HSE06 predicts that MgZn$_3$Zr$_4$Bi$_4$ (I4mm) has a DOS within ~0.4 eV of E$_F$ of 0.379 states/eV per atom and a mixing energy relative to MgZrBi and ZnZrBi in the P4/nmm structure of 8.187 meV per atom.
PBEsol gives K$_4$SiGeP$_4$ (I222) an isotropic aggregate V$_S$ of 2.334 km s⁻¹ and a θ$_D$ from elastic constants of 257.7 K.
HSE06 predicts that Cu$_2$NiSiO$_4$ (P2/m) (under uniaxial strain of +1.6% in the [001] direction, other dimensions fixed) has a computed E$_g$ of 2.81 eV.
r2SCAN predicts that 2H-CuAlO$_2$ (+1% biaxial strain parallel to (11$\bar{2}$0)) has a lowest zone-centre optic mode frequency (negative when imaginary) of 81.16 1/cm, a lattice thermal conductivity at 300 K, averaged over x, y and z of 57.09 W/(m K), a basal-plane (⊥ c) lattice thermal conductivity at T = 300 K of 49.97 W/(m K), a κ$_L$,c(300 K) of 71.35 W/(m K) and a directionally averaged lattice thermal conductivity at 300 K without isotope scattering of 57.92 W/(m K). In experiments on unstrained CuAlO2 (delafossite, R-3m), the thermal conductivity is 3.5 W/(m K) (298 K) and the thermal conductivity is 3.5 W/(m K) (298 K, bulk material).
MS2 predicts that Ca4H5F3 (P-43m) has an atomic volume of 13.4 Å³/atom.
PET-MAD-S 1.6 (machine-learned potential) predicts that NbSi$_3$CGe$_3$ (Pmm2) has a bulk modulus K of 102 GPa.
HSE06 predicts that CsGaCdBr$_6$ (P312) (lattice parameters set to CsScCdBr$_6$ values) has a computed lowest direct band-gap energy E$_{dir}$ of 3.648 eV.
v2-sregTM predicts that Hf$_2$MoCu (Fm$\bar{3}$m) has a DOS within ~0.2 eV of E$_F$ of 0.699 states/eV per atom and an avg. Fermi velocity v$_F$ of 4.108 10⁵ m/s.